- Pt2CuIn4 in R-3m, (10-11) surface, 11.0 Å film: r²SCAN work function Φ 4.02 eV